Computed values

Compound & Space group & Theory & Remark & Result \\
\hline
ZrSn2PtS8 & P3m1 & r2SCAN+rVV10 & - & orientationally averaged effective hole mass (harmonic average) 2.226 m_0 \\
Li2MoO4 & Fd-3m & B3PW91 & - & theoretical bandgap energy 5.88 eV \\
orthorhombic intermetallic WIr$_5$Pd$_2$ & #69 & MACE-MPA-0 (machine-learned potential) & without LO-TO splitting & maximum zone-center phonon frequency (no LO-TO splitting) 199 cm⁻¹ \\
cubic intermetallic TiFeCoGa & #216 & MACE-MPA-0 (machine-learned potential) & - & formation energy per atom -0.45 eV/atom \\